{"compound": "hydroxylated α-Al₂O₃(0001) slab carrying 15.3 bridging OH groups per square nanometer of surface", "system": "surface O atom (bonded to H and 2 Al, and to Al of the adsorbate; 0.1 Å above the adsorbate-free surface's top heavy atom) beside the adsorbed product of the step O-H* + O-AlMe(OiPr)* → (O)2Al(OiPr)* + CH4 (earlier: AlMe2(OiPr) monomer binds at O-H and loses Me as CH4), adsorbed at a surface density of 0.73 × 10¹⁴ per cm²", "method": "PBEsol ΔSCF on r²SCAN+rVV10 geometries", "remark": "its lab check passed, but had no case like this; the product may have lower forms", "E_B(O 1s) (adsorbate-free surface E_vac = 0, calibrated to one experimental line) [eV]": 537.08, "ΔBE(O 1s) vs. the substrate peak [eV]": 2.74}
{"compound": "single Co adatom on Ru(0001) with 0.25 ML Mg substituted into the top layer", "method": "PBEsol", "remark": "the added element's arrangement is assumed", "shortest interatomic distance to Ru at the equilibrium adsorption site (lowest in energy) [Å]": 2.31, "height above the topmost atom of the clean surface at the most stable adsorption site [Å]": 0.95, "atoms-in-molecules (AIM) charge at the lowest-energy site [e]": -0.13, "unsigned Hirshfeld spin moment of the adatom in its ground-state adsorption site [μ_B]": 1.52}
{"compound": "SiH₂I₂* → SiH₂I* + I* on the Si-terminated Mo₅Si₃(110) surface", "method": "optB88-vdW//rev-vdW-DF2", "remark": "the same calculation in rev-vdW-DF2 missed its lab check; the barrier may be too low, as DFT didn't follow the whole path; it probably has a faster way to split", "activation energy from the adsorbed reactant [eV]": 0.46, "energy of the activated complex relative to the reactant in the gas phase [eV]": -1.53}
{"compound": "wurtzite gallium mononitride", "space_group": "P6₃mc", "system": "Ca–Sc defect pair (Ca_Ga–Sc_Ga), charge +1, spin 1, about Cs symmetry, nucleus: Ga with 4 N at 1.93 to 1.96 Å, 1.96 Å from the atom with the most spin, mean of 2 alike", "method": "DD-PBE0 on HSE06 geometries", "⁶⁹Ga nuclear quadrupole coupling eQV_zz/h [MHz]": 21.3, "net spin within the atom's Voronoi cell [electrons]": -0.007}
{"compound": "reaction MoH2Cp2* → MoH2(Cp)* + (Cp)* on Mo(321)", "method": "harmonic transition-state theory on RPBE//rev-vdW-DF2", "remark": "an adsorbate's ring lies on the surface, and has nearly left its metal; the saddle has no imaginary mode on a rigid slab; it probably has a faster way to split", "log10(k_1/s⁻¹), forward step, T = 200 °C": 13.0, "log10(k_1/s⁻¹), forward step, T = 300 °C": 13.0, "log10(k_1/s⁻¹), forward step, T = 400 °C": 12.9}
{"compound": "amorphous Ga-Zn mixed oxide with a molar Ga-to-Zn ratio of 1:5", "system": "O atom (bonded to 4 Zn; 3.46 Å from the defect) at an O vacancy (charge +2; the missing O was bonded to 4 Zn; nearest metals Zn at 2.1 Å, Zn at 2.6 Å, Zn at 2.7 Å, Zn at 2.8 Å and Zn at 3.4 Å)", "method": "r2SCAN", "remark": "not checked against measurements; a learned potential made the glass; without the cell's charged background, about 0.2 eV higher per unit of positive charge; with the core hole its sign may differ", "initial-state O 1s binding energy relative to the average for oxygen in the defect-free film [eV]": 0.24, "change in the atom's initial-state O 1s binding energy on introducing the defect [eV]": 0.11}
{"compound": "bulk BAs (F-43m) in which Si substitutes for 3.12% of the B (N_Si = 1.1×10²¹ cm⁻³)", "system": "without spin-orbit coupling, periodic arrangement of neutral dopant atoms, undoped bulk r2SCAN cell dimensions", "method": "r2SCAN", "remark": "not checked against measurements", "Fermi level relative to the conduction band minimum [eV]": 0.293}
{"compound": "germanium–chlorine bond cleavage in Ge(OH)₃-Cl by HCl under aqueous conditions", "system": "extra explicit H2O: 3, etchant: 1 mol/L, preassociated, mechanism: associative", "method": "B3LYP-D4/C-PCM", "remark": "this method missed its lab check", "ΔG at 25 °C from the lower to the upper of the two points defining the ωB97M-V barrier [kJ mol⁻¹]": 19.6}
{"compound": "α-cristobalite SiO2(101) with 4.9 single silanols per nm²", "system": "etch step (*O)2(*S)SiF + HF(g) + NH3(g) → (*O)(*S)SiF2 + *OH + NH3(g) (HF breaking the Si-O back bond, with NH3 as the proton's relay; S in place of one of the site's O neighbours), 1.63 nm² cell", "method": "ωB97M-V//r²SCAN+rVV10 with a CCSD(T) cluster correction", "remark": "not checked against measurements; the product is barely a minimum", "reaction energy from the separated reactants to the adsorbed products, before desorption [eV]": -0.36}
{"compound": "Ir(CH2CHCHCH2)Cp adsorbed on Ir(111) precovered with 1.9 (Cp) per nm²", "system": "simulation cell of 1.61 nm² in the surface plane", "method": "optB88-vdW//rev-vdW-DF2", "remark": "the same calculation in rev-vdW-DF2 missed its lab check on clean surfaces; the layer has a lower arrangement that the search missed; it binds differently on the clean surface", "adsorption energy difference from the bare surface (positive if weaker) [eV]": -0.04}
{"compound": "one Cl atom on free-standing monolayer h-BN with a four-atom hole (one B and its three neighbours)", "method": "HSE06-D3(BJ) on r²SCAN+rVV10 geometries", "remark": "r2SCAN+rVV10 missed the one such barrier measured; bonds of the sheet break open; partly strain, at r2SCAN+rVV10's lattice constant", "E(TS) − E(sheet) − E(free atom) for passage through the sheet [eV]": -1.41, "saddle-point energy for passage through the sheet, referenced to ½ Cl₂ [eV]": -0.09, "relative energy of the penetration transition state, pristine-sheet adatom reference [eV]": -0.91}
{"compound": "clean monoclinic HfO₂(1̄11) surface", "system": "band of the antisymmetric Hf-O stretch of O bonded to three Hf (mixed with the antisymmetric Hf-O stretch of O bonded to two Hf; skeletal bend at Hf bonded to seven O; one mode per cell) at the reacting site after the step HfCl3* → HfCl2* + Cl* (earlier: HfCl4 dissociates at its bond to Cl), lateral cell size 1.3 nm²", "method": "PBEsol", "remark": "not checked against measurements; the product may have lower forms; less sure, as it couples to atoms that were held; rough, from few k-points", "in-plane IR intensity per cell (x + y) [km/mol]": 850}
{"compound": "monoclinic gallium sesquioxide", "system": "N–vacancy defect pair (N_O–V_Ga), with the Ga site 4-coordinated by O (⟨d⟩ = 1.84 Å) and the O site 3-coordinated by Ga (⟨d⟩ = 1.87 Å), net spin moment 1 μ_B at q = +1, 2 μ_B at q = 0, q = +1 metastable", "method": "DD-r²SCAN", "remark": "it has rearranged away from the named sites; the same atoms are lower as another defect; one charge is never the lowest (negative U); such values missed their lab check", "E_opt (vertical), electron photoionization to the conduction band from charge 0 [eV]": 4.70}
{"compound": "non-crystalline In–Ga–Zn oxide with [In]:[Ga]:[Zn] = 2:3:1", "system": "Zn atom (bonded to 4 O; 3.49 Å from the defect) at an O vacancy (charge 0; the missing O was bonded to 1 In and 2 Ga; nearest metals In at 1.3 Å, Ga at 1.8 Å, Ga at 2.4 Å, In at 3.3 Å and Zn at 3.5 Å)", "method": "r2SCAN", "remark": "not checked against measurements; a learned potential made the glass; with the core hole its sign may differ", "initial-state Zn 1s binding energy relative to the average for zinc in the defect-free film [eV]": -0.33, "change in the atom's initial-state Zn 1s binding energy on introducing the defect [eV]": -0.05}
{"compound": "zinc blende gallium monophosphide", "space_group": "F4̄3m", "system": "antisite Ga on the P sublattice, charge 0, spin 1, about C3v symmetry, nucleus: Ga with 4 Ga at 2.35 to 2.50 Å, part of the defect and with the most spin", "method": "DD-PBE0 on HSE06 geometries", "remark": "the ground state is unsure", "net spin within the atom's Voronoi cell [electrons]": 0.511}
{"compound": "missing aluminum atom near the interface of Al₀.₅Ga₀.₅N coherently grown on GaN(0001)", "system": "Al₀.₅Ga₀.₅N side, 4.1 Å from interface 1, adjacent GaN (0001) with Ga polarity, 4 N bonded site", "method": "HISS", "remark": "one site in one model; the defect moves or rebonds away from this site; not converged with the cell's size; a broken-symmetry spin state; the same calculation in HSE06 missed its lab check", "spacing of the (q/q−1) and (q+1/q) charge transition levels, U_eff = ε(q/q−1) − ε(q+1/q), at q = +2 [eV]": -0.90}